Simulation summary

PET-OMat-S (machine-learned potential) gives Ti2GaP [Cmcm] a bulk modulus of 120 GPa.
DFT-HSE06 predicts that ordered Hf0.5Zr0.5Ge [Pm] has a calculated band gap of 0.0 eV.
HSE12s gives MoCu2Ni [P4/mmm] (remark: doubtful: a missing or small moment may come from starting with too little spin, or none) a lowest optical phonon at the zone centre (negative if imaginary) of 87.81 cm⁻¹.
AM05 gives ScTiCu4SiAl [P4/mmm] a density of states within about 0.2 eV of the Fermi level of 0.352 states/eV per atom.
DFT-r2SCAN gives Ba2SrPbPt2O6 [Cm] a volume of 17 Å³ per atom.
DFT-r2SCAN predicts that MgCd2O3 [Cc] has a mean distance from Cd to its 4 nearest neighbours of 2.198 Å.
PET-OMat-S (machine-learned potential) predicts that Sc3Sn [P6_3/mmc] has a lowest optical phonon at the zone centre (negative if imaginary) of 101.9 cm⁻¹.
DFT-PBEsol predicts that zinc hexafluorosilicate [Fm-3m] has a calculated band gap of 5.7 eV.
PET-MAD-S 1.6 (machine-learned potential) gives Pt2CuZn [Fm-3m] a volume of 14 Å³ per atom.
DFT-PBEsol gives Ta4Nb3 [P6/mmm] a density of states within about 0.4 eV of the Fermi level of 0.969 states/eV per atom.
DSH predicts that ordered Mg0.5Zn0.5O [P6_3mc] has a calculated band gap of 4.8 eV. When Mg0.5Zn0.5O (alloy) is measured, the band gap is 4.5 eV (film).
HSE03 predicts that Al2At3 [I4_1/amd] (on the lattice of Tl2At3) (remark: doubtful: the k-mesh, or the interpolation on it, may be too coarse) has a density of states within about 0.2 eV of the Fermi level of 0.085 states/eV per atom.
DFT-HSE06 gives Au6Ag [P4/mmm] (remark: without LO-TO splitting) a highest zone-center phonon of 152 cm⁻¹.
HSE06+BSE predicts that ordered BeS0.5Se0.5 [I-42d] (at 15 GPa) has a refractive index at 589 nm with excitons of 2.519.
DFT-r2SCAN gives MgHg5Se4Te2 [P3m1] (remark: without LO-TO splitting) a highest zone-center phonon of 245 cm⁻¹.
r2SCAN+rVV10 predicts that CoAsO4 [C2/m] (-2.4% biaxial strain in the (100) plane) has a volume of 10 Å³ per atom.